Simulation summary

orthorhombic La<sub>3</sub>NiRh<sub>2</sub>InSn<sub>2</sub> (Amm2) was studied in DFT (r2SCAN), where its bulk modulus equals 92 GPa.
Within DFT (r2SCAN), Zr4GaAlC2 (P-6m2) is found to have an electrons per atom (filled shells, Al 3p) of 2.2, a band centre from the Fermi level (filled shells, Al 3p) of -1.85 eV, an electrons per atom (filled shells, C 2p) of 3.3 and a band centre from the Fermi level (filled shells, C 2p) of -3.04 eV.
Within r2SCAN+rVV10 shifted to the HSE06 gap, orthorhombic KBaI<sub>3</sub> (Cmcm) is found to have a refractive index at long wavelengths of 1.83, an electronic permittivity of 3.35, a refractive index at 589 nm of 1.88, a birefringence at long wavelengths of 0.011, a birefringence at 589 nm of 0.013 and a Abbe number of 25.
triclinic Ag<sub>3</sub>AuIn<sub>3</sub>O<sub>8</sub> (P-1) was studied in DFT (r2SCAN), where its elastic constant (C24) equals 2.5 GPa, its elastic constant (C25) equals -4.5 GPa, its elastic constant (C26) equals 3.6 GPa, its elastic constant (C34) equals 8.1 GPa, its elastic constant (C35) equals -17.2 GPa and its elastic constant (C36) equals 2.6 GPa.